Simulation summary

reaction MoCp2Cl2* → MoCp2Cl* + Cl* on Mo(110) precovered with 9.1 NH per nm², supercell area of 1.75 nm²
functional: rev-vdW-DF2
remark: the layer has a lower arrangement that the search missed; the layer rearranges into a higher form than its reference, and a lower one may exist
length of the breaking Mo-Cl bond in the transition state: 2.66 Å
TS imaginary mode frequency with a frozen slab (absolute value): 253 cm-1
transition-state net Bader charge of the adsorbate: -0.81 e
E$_{ZPE}$(TS) − E$_{ZPE}$(IS): 0.00 eV